{"compound": "(0001) surface of fluorinated α-Al2O3, 10.2 F atoms/nm²", "system": "reaction Al(NMe3)* + 3 F* → Al vacancy + AlF3(NMe3)(g) at a top Al atom (originally bonded to 3 F and 3 O), in a rebuilt form of the surface, 1.37 nm² cell", "method": "ωB97M-V//r2SCAN+rVV10", "remark": "not checked against measurements; a state may be metastable; the surface has many rebuilt forms, and lower ones may exist", "E_des(etch product) [eV]": 4.45}